Computed values

crystal  case  method  remark  BE(In 3d5/2) relative to E_vac of the surface prior to adsorption (single-line experimental calibration) [eV]
a-InGaZnO4 (6.9 OH/nm²)  surface In atom (bonded to 5 O; 4.2 Å below the adsorbate-free surface's top heavy atom) beside reacted SiCl4 (split into Cl3Si (on O) and Cl (on Ga)), at a coverage of 0.86/nm²  HSE06 ΔSCF on r²SCAN+rVV10 geometries  its lab check passed, but had no case like this; one small patch, and a learned potential made the glass; the surface is metastable, as it has a lower form; its calibration, in a metal, may not carry over; other products may be lower  449.27